Calculated properties

crystal; space group; functional; result
orthorhombic Sc2CoAs; Amm2; r2SCAN; "EFG Vzz (Co) 4.73 ×10²¹ V/m²; quadrupole asymmetry parameter for cobalt 0.42; magnitude of CQ(Co) 48.0 MHz; highest ν_NQR(Co) 10.1 MHz; EFG Vzz (As) -5.07 ×10²¹ V/m²; quadrupole asymmetry parameter for arsenic 0.37"
orthorhombic FrPbBi; Imm2; r²SCAN+rVV10; "EFG Vzz (Pb) -41.6 ×10²¹ V/m²; quadrupole asymmetry parameter for lead 0.31; EFG Vzz (Bi) 58.2 ×10²¹ V/m²; quadrupole asymmetry parameter for bismuth 0.50; magnitude of CQ(Bi) 594 MHz; highest ν_NQR(Bi) 96.9 MHz"
hexagonal Hf3Pd2CuAl3; P-62m; r2SCAN; "EFG Vzz (Hf) 11.5 ×10²¹ V/m²; quadrupole asymmetry parameter for hafnium 0.53; magnitude of CQ(Hf) 938 MHz; highest ν_NQR(Hf) 195 MHz; EFG Vzz (Pd) 6.87 ×10²¹ V/m²; quadrupole asymmetry parameter for palladium 0.00"
orthorhombic MgAgZn2; Pmmn; r2SCAN; "EFG Vzz (Zn) 0.88 ×10²¹ V/m²; quadrupole asymmetry parameter for zinc 0.38; magnitude of CQ(Zn) 2.59 MHz; highest ν_NQR(Zn) 0.757 MHz"